Calculated properties

With r²SCAN, we obtain for O-vacancy defect in low-density a-InGaZnO4 (4.75 g cm⁻³) (structure 8, 168 atoms per cell) (remark: a learned potential made the glass; not checked against measurements) an all-O-site mean energy relative to the global minimum found, q = +2, each site only locally optimized of 1.79 eV.